Calculated properties

compound; case; method; remark; initial-state Ga 1s core-level binding energy shift relative to the Ga average in the defect-free film [eV]; initial-state Ga 1s core-level binding energy shift relative to the same atom in the defect-free structure [eV]
a-InGaO (In:Ga = 1:5); "Ga atom (bonded to 4 O; 2.84 Å from the defect) at an O vacancy holding one H (charge -1; as H on metal; the missing O was bonded to 1 In and 2 Ga; nearest metals Ga at 1.3 Å, Ga at 1.8 Å, In at 2.4 Å, Ga at 3.1 Å and Ga at 3.6 Å)"; DFT (r2SCAN); "not checked against measurements; a learned potential made the glass; the structure isn't a minimum in HSE06; it may ionize in a larger cell; metals trap two of the electrons, and in HSE06 such forms are almost never as stable as charge +1; without the cell's charged background, about 0.2 eV higher per unit of positive charge; with the core hole its sign may differ"; -0.39; -0.17
amorphous Ga2O3; "Ga atom (bonded to 5 O; to 4 O without the defect; 3.74 Å from the defect) at interstitial H (charge -1; as H on metal; nearest metals Ga at 1.5 Å, Ga at 2.4 Å, Ga at 3.1 Å, Ga at 3.2 Å and Ga at 3.3 Å)"; DFT (r2SCAN); "not checked against measurements; a learned potential made the glass; usually not the lowest form at this charge; without the cell's charged background, about 0.2 eV higher per unit of positive charge; with the core hole its sign may differ"; -0.38; -0.49
amorphous Ga-Zn oxide (Ga:Zn = 5:1); "Ga atom (bonded to 4 O; 3.90 Å from the defect) at an O vacancy holding one H (charge -1; as H on metal; the missing O was bonded to 3 Ga; nearest metals Ga at 1.5 Å, Ga at 1.5 Å, Ga at 1.8 Å, Ga at 3.3 Å and Ga at 3.5 Å)"; DFT (r2SCAN); "not checked against measurements; a learned potential made the glass; metals trap two of the electrons; without the cell's charged background, about 0.2 eV higher per unit of positive charge; with the core hole its sign may differ"; 0.20; -0.02
amorphous Ga-Zn oxide (Ga:Zn = 1:1); "Ga atom (bonded to 4 O; 3.53 Å from the defect) at an O vacancy with one H 2.2 Å away (charge -1; as H on metal; the missing O was bonded to 1 Ga and 3 Zn; the metals nearest to the vacant site are Zn at 1.5 Å, Zn at 1.9 Å, Zn at 2.1 Å, Ga at 2.3 Å and Ga at 3.4 Å)"; DFT (r2SCAN); "not checked against measurements; a learned potential made the glass; the structure isn't a minimum in HSE06; metals trap two of the electrons; without the cell's charged background, about 0.2 eV higher per unit of positive charge; with the core hole its sign may differ"; -0.05; -0.34
a-GaZnO (Ga:Zn = 2:1); "Ga atom (bonded to 5 O; 3.61 Å from the defect) at an O vacancy (charge 0; the missing O was bonded to 3 Ga; nearest metals Ga at 1.4 Å, Ga at 1.5 Å, Ga at 2.8 Å, Ga at 3.4 Å and Ga at 3.6 Å)"; DFT (r2SCAN); "not checked against measurements; a learned potential made the glass; includes a lasting rearrangement of the glass; with the core hole its sign may differ"; -0.31; 0.07